DFT results

Al2NP (R3m), (11-20) surface, 8.7 Å film by PBEsol -> EA 4.34 eV
HfS3 (#11), 2D slab, 2 layers by HSE06@PBE -> EA 4.43 eV
HfSn3S8 (C2/m), sheet, 1 layer by PBE -> EA 6.06 eV
3R-MoSSe, 2D slab, 3 layers by HSE06@PBE (remark: doubtful) -> EA 3.21 eV
zinc-blende MgSe(110) (#216), 10.5 Å film by PBEsol+D3 -> EA 3.62 eV
BiSbBr6 (#146), 2D slab, 1 layer by optB88-vdW -> EA 4.67 eV
SnCa2O4(010) (#55), 14.5 Å film by PBE+D3(BJ) -> EA 2.51 eV
GaTlSe2(100) (#140), 7.8 Å film by HSE06@PBE -> EA 4.79 eV